Within r2SCAN on r2SCAN+rVV10 geometries, a surface N atom (bonded to 2 H and Si, and to In of the adsorbate; donating an H bond to N; level with the adsorbate-free surface's top heavy atom) beside intact adsorbed InMe3 on β-Si3N4(0001) (6.0 NH2/nm², 6.0 NH/nm²) (adsorption density 0.67 nm⁻²) is found to have a Bader charge on N in the ground state of -1.61 e and a Bader charge of N with the core hole (hole charge included) of -1.44 e.